DFT results

[r²SCAN+rVV10 with HSE06 band edges] Pa-3 ZnSe2(100) on R-3m Ca2PI(10-14): valence-band edge of ZnSe2 above that of Ca2PI = 0.404 eV, conduction-band edge of ZnSe2 above that of Ca2PI = -0.268 eV
[HSE06 with spin–orbit coupling] interface of In0.0625Al0.4375Ga0.5Sb with InSb0.75As0.25, pseudomorphic on In0.25Al0.75Sb(001) (remark: a layer has next to no gap): conduction-band edge of InSb0.75As0.25 above that of In0.0625Al0.4375Ga0.5Sb = -0.775 eV, valence-band edge of In0.0625Al0.4375Ga0.5Sb above that of InSb0.75As0.25 = -0.133 eV, theoretical band gap of In0.0625Al0.4375Ga0.5Sb = 0.909 eV, theoretical band gap of InSb0.75As0.25 = 0.000761 eV
[r²SCAN+rVV10 with HSE06 band edges] hexagonal Be(0001) on a rhombohedral Ga7Te10(01-12) substrate (remark: this method failed a lab check: a barrier's change between two metals on one substrate): φ_Bn = 0.888 eV, φ_Bp = 0.599 eV
[r²SCAN+rVV10] fcc Pb(111) on Heusler Co2MnSn(111), coincidence cell 3: work of separation = 2.57 J m-2, minimum atom–atom distance between film and substrate = 2.59 Å, work function difference (Pb minus Co2MnSn) = -0.338 eV
[r²SCAN+rVV10] trigonal Nd2O2S(0001) on hexagonal MoSe2(0001): work of separation = 0.361 J m-2, minimum atom–atom distance between film and substrate = 3.10 Å, interfacial dipole shift = -0.143 eV
[HSE06 with spin–orbit coupling] interface of AlAs with In0.8125Al0.0625Ga0.125As0.25P0.75, pseudomorphic on In0.8125Al0.1875P(001): conduction-band edge of In0.8125Al0.0625Ga0.125As0.25P0.75 above that of AlAs = -0.345 eV, valence-band edge of AlAs above that of In0.8125Al0.0625Ga0.125As0.25P0.75 = -0.110 eV, theoretical band gap of AlAs = 1.77 eV, theoretical band gap of In0.8125Al0.0625Ga0.125As0.25P0.75 = 1.31 eV
[r²SCAN+rVV10] orthorhombic Ag3Sn(001) on δ-NbN(100): work of separation = 1.31 J m-2, minimum atom–atom distance between film and substrate = 2.42 Å, work function difference (Ag3Sn minus NbN) = 1.26 eV
[r²SCAN+rVV10] P63/mmc ZrNi3(0001) on Pnnm CrB4(001): work of separation = 5.07 J m-2, minimum atom–atom distance between film and substrate = 2.10 Å, work function difference (ZrNi3 minus CrB4) = -0.166 eV